Calculated properties

amorphous InGaZnO4 with 6.9 OH per nm², reaction O-H* + Ti(NMe2)4 → O-Ti(NMe2)3* + HNMe2 (first ligand exchange), 1.16 nm² cell
functional: RPBE//r2SCAN+rVV10
remark: not checked against measurements; one patch of a glass that a learned potential made; other bonds change too
reaction energy from separated reactants to separated products: -0.71 eV
energy of the adsorbed products relative to the separated reactants, before desorption: -0.09 eV
desorption energy of the gas-phase product: -0.63 eV